Computed values

When the 96 O atoms in amorphous InGaZnO4 generated with a cooling rate of 270 K/ps (quenched structure 3, no defects) is calculated with r2SCAN meta-GGA (remark: not checked against measurements; a learned potential made the glass), the average initial-state O 1s binding energy shift of the 5 atoms bonded to 2 In and 2 Zn, relative to the average over all O atoms is -0.11 eV, the average initial-state O 1s binding energy shift of the 4 atoms bonded to 3 In and 1 Ga, relative to the average over all O atoms is 0.35 eV, the average initial-state O 1s binding energy shift of the 6 atoms bonded to 3 In and 1 Zn, relative to the average over all O atoms is 0.09 eV, the average initial-state O 1s binding energy shift of the 9 atoms bonded to 1 In and 2 Ga, relative to the average over all O atoms is 0.19 eV, the mean initial-state O 1s BE of the 11 atoms with a first shell of 1 In, 1 Ga and 1 Zn minus that of all O atoms is -0.12 eV and the mean initial-state O 1s BE of the 5 atoms with a first shell of 1 In, 1 Ga and 2 Zn minus that of all O atoms is 0.26 eV.